MACE-MPA-0 (machine-learned potential) run on MoNiAl2 [Fm-3m], +1% biaxial strain in the (001) plane finished: lowest zone-center optical phonon frequency (negative if imaginary) = 147.5 cm-1
DFT-PBEsol run on ordered In₀.₄Ga₀.₂Al₀.₄Sb [No. 160], P = 1 GPa (remark: without LO-TO splitting) finished: highest phonon wavenumber at q = 0 (without LO–TO splitting) = 321 cm-1
SevenNet-l3i5 (machine-learned potential) run on Mo₂Co₅NiAl₄ [No. 139] finished: shear sound speed (polycrystalline) = 3.110 km s⁻¹, Debye temperature from elastic constants = 449.1 K
DFT (r2SCAN) run on ScGeNO₂ [No. 74] finished: volume = 10.0 Å³ per atom
DFT (r2SCAN) run on ordered Sr₀.₇₅Ca₀.₂₅Br₂ [No. 139], uniaxially strained by +3% along [001] finished: energy relative to the unstrained structure = 5.466 meV/atom, uniaxial normal stress (compression negative) = 1.743 GPa
HISS run on NbTi3C2N2 [I4/mmm] finished: volume = 9.8 Å³ per atom
revTPSS run on HfZnAl2 [P4/mmm] finished: volume = 16.1 Å³ per atom
DFT (r2SCAN) run on In3Ga2P5 [I-4m2] finished: electron band mass = 0.10 m₀
DFT (r2SCAN) run on Y₂MnRe₃Al₄C₂ [No. 69], at the lattice parameters of Y₂MnFe₃Al₄C₂ finished: lowest zone-center optical phonon frequency (negative if imaginary) = 55.65 cm-1
r²SCAN+D4 run on ZnHg6Te7 [R3m] (remark: doubtful: it includes the strain energy of another functional's geometry) finished: ΔHf = -0.22 eV per atom
PET-OMat-S (machine-learned potential) run on FePd [No. 141], (001) biaxial strain, ε = +0.5% finished: energy relative to the unstrained structure = 0.381 meV/atom, avg. in-plane stress (+ = tension) = 0.863 GPa
PET-OMAD-S+D3(BJ) (machine-learned potential) run on ordered Zn₀.₂₅Cd₀.₇₅Se [No. 215] finished: volume = 25.8 Å³ per atom
hybrid DFT (HSE06) run on ordered VTa₀.₅Nb₀.₅N₂ [No. 156] finished: electronic DOS in a window of about ±0.2 eV centered on the Fermi energy = 0.434 states/eV per atom
LMBJ run on Be₂ZnSe₂Te [No. 119] finished: calculated VBM–CBM gap = 3.00 eV
PET-OMat-S (machine-learned potential) run on BaIn₂Ga₂ [No. 139], P = 2 GPa finished: lowest zone-center optical phonon frequency (negative if imaginary) = 53.89 cm-1
r²SCAN+D3(BJ) run on NbPt₂S₅Se [No. 156] (remark: without LO-TO splitting) finished: highest phonon wavenumber at q = 0 (without LO–TO splitting) = 366 cm-1
PET-MAD-S 1.6 (machine-learned potential) run on LiNaAg2I4 [I-42m] finished: volume = 36.5 Å³ per atom
DFT-PBEsol run on CaMg₅P₄ [No. 164], (0001) biaxial strain, ε = +0.8% finished: static k value = 18.5
TM run on MgAlIn₂ [No. 119], (001) biaxial strain, ε = -3% (remark: doubtful) finished: energy relative to the unstrained structure = 7.993 meV/atom
DFT (r2SCAN) run on Ag₂GaBSSe₃ [No. 1], (001) biaxial strain, ε = -1% finished: static k value = 10.4
r²SCAN+rVV10 run on MgScPtAu [No. 216] finished: ΔHf = -0.95 eV per atom
DFT (r2SCAN) run on Nb₂WB₆ [No. 166] finished: volume = 9.1 Å³ per atom
vdW-DF2 run on ordered Sb₂Se₂Te₀.₅S₀.₅ [No. 10], (001) biaxial strain, ε = -1.5% finished: lowest zone-center optical phonon frequency (negative if imaginary) = -41.75 cm-1
DFT-PBEsol run on Ag₂CdO₄ [No. 88] (remark: doubtful) finished: average ε∞ = 9.803, directionally averaged lattice thermal conductivity κL at 300 K = 5.944 W m-1 K-1, phonon thermal conductivity κph in the plane normal to c at 300 K = 6.055 W m-1 K-1, lattice thermal conductivity κL along c at 300 K = 5.723 W m-1 K-1, isotropic average of the lattice thermal conductivity tensor at 300 K in the absence of isotopic disorder = 5.992 W m-1 K-1, mean long-wavelength refractive index = 3.131